Calculated properties

compound, case, method, "r_min(Ta–Si), charge state q = +1 [Å]", "Δr(Ta) from the lattice site, q = +1 [Å]", "r_min(Ta–Si), charge state q = 0 [Å]", "Δr(Ta) from the lattice site, q = 0 [Å]", "r_min(Ta–Si), charge state q = -1 [Å]", "Δr(Ta) from the lattice site, q = -1 [Å]"
silicon (Si), tantalum on a lattice site, DD-RSH-CAM, 2.46, 0.83, 2.47, 0.19, 2.46, 0.08